First-principles data

gaseous AuO, name: gold monoxide by ωB97X-D3(BJ) → d(Au–O) 1.909 Å